Calculated properties

According to r²SCAN, NbCrMnGa in F-43m has a site moments (Nb) of -0.53 μB, a site moments (Cr) of 2.53 μB, a site moments (Mn) of 1.07 μB and a site moments (Ga) of -0.06 μB. According to r²SCAN+U+rVV10, Rb2TlTiCl6 in Pmmn has a site moments (Ti) of 0.83 μB. According to r²SCAN+U, MgVF5 in P2_1/c has a site moments (V) of 1.50 μB. At the r²SCAN level, YbFe2Ge2 in I4/mmm shows a site moments (Yb) of -0.08 μB, a site moments (Fe) of 2.75 μB and a site moments (Ge) of -0.06 μB. At the r²SCAN+rVV10 level, Pa2PuS6 in C2/m shows a site moments (Pa) of 0.48 μB and a site moments (Pu) of 4.69 μB. At the r²SCAN level, Hf2FeZn in P4/mmm shows a site moments (Hf) of -0.35 μB, a site moments (Fe) of 1.76 μB and a site moments (Zn) of -0.05 μB. At the r²SCAN level, Y4InSnO in Cmcm shows a site moments (In) of -0.04 μB. At the r²SCAN+U+rVV10 level, Rb2MnBr5 in I4mm shows a site moments (Mn) of 3.99 μB.